Computed values

G0W0@ωB97X-D3(BJ)//ωB97X-D3(BJ) gives gaseous C2F2 (name: difluoroacetylene) (remark: not checked against measurements) an E_B of occupied level 4 (numbered from the HOMO, degenerate levels grouped) of 20.8 eV, an E_B of occupied level 5 (numbered from the HOMO, degenerate levels grouped) of 21.7 eV, an E_B of occupied level 6 (numbered from the HOMO, degenerate levels grouped) of 25.9 eV and an E_B of occupied level 7 (numbered from the HOMO, degenerate levels grouped) of 40.2 eV.